Calculated properties

PBE gives AgAuP2O6 in C2 a theoretical band gap of 2.29 eV.

r2SCAN0 predicts that BeSiF6 in Imm2 has a theoretical band gap of 11.05 eV.